Compound, Space group, Theory, Remark, "Calculated smallest direct band-gap energy Eg,dir [eV]"
tetragonal Ba3Tb2O5I2, "I4/mmm, tetragonal", HSE06, 4f levels left out, 4.84